First-principles data

| Compound | Space group | System | Functional | Remark | Energy of formation [eV] |
|---|---|---|---|---|---|
| ScTi₂Al₄ | I4/mmm | neutral scandium interstitial, 28-atom cell, from the pure elements | DFT-PBEsol | - | 2.13 |
| MgHfPt₁₄ | P4/mmm | neutral platinum-site vacancy (site 4 of 5), 32-atom cell, from the pure elements | r²SCAN+SOC | doubtful: it includes the strain energy of another functional's geometry | 1.28 |
| ScInAl6N8 | P3m1 | neutral O interstitial, 48-atom cell, from the pure elements | DFT-PBEsol | - | 0.10 |
| CaLaCo₄ | F4̄3m | neutral lanthanum on the calcium site, 24-atom cell, from the pure elements | optB88-vdW | doubtful: it includes the strain energy of another functional's geometry | -0.36 |
| HfPt₂NiSi₄ | Pm | neutral hafnium-site vacancy, 32-atom cell, from the pure elements | DFT-HSE06 | doubtful: it includes the strain energy of another functional's geometry | 2.32 |
| TiNi₃Si₄ | Pmc2₁ | neutral nickel-site vacancy (8-fold site), 32-atom cell, from the pure elements | DFT-HSE06 | doubtful: it includes the strain energy of another functional's geometry | 2.02 |
| Sc₅In₃N₈ | Cmmm | neutral scandium on the indium site (site 3 of 3), 32-atom cell, from the pure elements | DFT-r2SCAN | - | -4.68 |
| cobalt pyroarsenate | P1 | neutral arsenic-site vacancy (site 1 of 2), 33-atom cell, from the pure elements | DFT-PBEsol | not the ground state | 3.60 |
| Cu5Si | P-62m | neutral Cu vacancy (next to 10 Cu and 2 Si), 36-atom cell, Si-rich | vdW-DF2 | doubtful: it includes the strain energy of another functional's geometry | -0.09 |
| Sr₃MoO₆ | R3̄ | neutral strontium interstitial, 40-atom cell, from the pure elements | AM05 | doubtful: it includes the strain energy of another functional's geometry | 0.69 |
| Ta₆GaSb | Pm3̄ | neutral gallium-site vacancy, 32-atom cell, from the pure elements | DFT-HSE06 | doubtful: it includes the strain energy of another functional's geometry | 4.99 |
| CsNiC₂N₂Br | I4/mmm | neutral nitrogen-site vacancy, 28-atom cell, from the pure elements | BEEF-vdW | - | 4.69 |
| Ga4Se3Te3 | Cm | neutral Se-on-Te antisite (site 2 of 3), 30-atom cell, from the pure elements | DFT-PBEsol | - | -0.45 |
| Nb₂Pt₉Au | P4/mmm | neutral platinum on the niobium site, 24-atom cell, from the pure elements | TM | doubtful: it includes the strain energy of another functional's geometry | 3.15 |
| YGaO₃ | C2/c | neutral oxygen-site vacancy (site 1 of 3), 40-atom cell, from the pure elements | r²SCAN+D3(BJ) | - | 5.38 |
| Mg₃Cd₂Zn₃S₈ | Pm | neutral magnesium on the cadmium site (site 2 of 2), 32-atom cell, from the pure elements | MACE-MPA-0 (machine-learned potential) | - | -1.62 |
| Ge₅Si₇ | P4̄m2 | neutral silicon-site vacancy (site 3 of 4), 48-atom cell, Ge-rich | DFT-HSE06 | doubtful: it includes the strain energy of another functional's geometry | 3.59 |
| Au8CuSn2 | Immm | neutral Cu-on-Au antisite (12-fold site), 33-atom cell, from the pure elements | DFT-PBEsol | - | -0.09 |
| In₂Ga₂BAs₅ | Cm | neutral arsenic-site vacancy (site 5 of 5), 50-atom cell, from the pure elements | MACE-MPA-0 (machine-learned potential) | - | 0.94 |
| Co2WSi3 | P-4m2 | neutral W vacancy, 24-atom cell, from the pure elements | MACE-MPA-0 (machine-learned potential) | - | 0.59 |
| ScIn₂AlN₄ | Amm2 | neutral indium-site vacancy, 32-atom cell, from the pure elements | SevenNet-0 (machine-learned potential) | - | 6.00 |
| Ra₂ZnTeO₆ | Fm3̄m | neutral lithium at an interstitial site, 30-atom cell, from the pure elements | PET-MAD-S 1.6 (machine-learned potential) | - | 1.30 |
| V4AuSiC2 | P-6m2 | neutral Si-on-Au antisite, 32-atom cell, from the pure elements | rMS-RPBEl | doubtful: it includes the strain energy of another functional's geometry | -0.15 |
| HfCu₈In₃ | P3m1 | neutral indium-site vacancy (next to 12 Cu and 4 In), 36-atom cell, from the pure elements | TM | doubtful: it includes the strain energy of another functional's geometry | 1.15 |
| Zr₄NiSi₄ | C2/m | neutral zirconium-site vacancy (next to 3 Ni, 6 Si and 5 Zr), 27-atom cell, from the pure elements | DFT-HSE06 | doubtful: it includes the strain energy of another functional's geometry | 4.27 |
| Zr₅P₂Se₄ | C2/m | neutral phosphorus interstitial, 33-atom cell, from the pure elements | DFT (LDA) | doubtful: it includes the strain energy of another functional's geometry | 0.95 |
| TiSn₃S₂Se₆ | P3m1 | neutral selenium on the sulfur site (site 2 of 2), 36-atom cell, from the pure elements | rVV10 | - | 0.27 |
| Cd₆HgS₃Te₄ | R3m | neutral sulfur on the tellurium site (site 3 of 4), 42-atom cell, from the pure elements | SG4 | doubtful: it includes the strain energy of another functional's geometry | -0.26 |
| Ge₂Si₇C | R3m | neutral silicon-site vacancy (site 1 of 7), 30-atom cell, from the pure elements | r²SCAN-L | doubtful: it includes the strain energy of another functional's geometry | 2.20 |
| TaFe₄In | F4̄3m | neutral indium on the iron site, 24-atom cell, from the pure elements | SevenNet-l3i5 (machine-learned potential) | - | 2.07 |
| YbCuAl₂ | C2/m | neutral aluminum-site vacancy, 36-atom cell, from the pure elements | SevenNet-l3i5 (machine-learned potential) | - | 1.27 |
| silicon monosulfide | - | neutral sulfur on the silicon site in a sheet, 48-atom cell, Si-rich | DFT-PBEsol | - | 3.28 |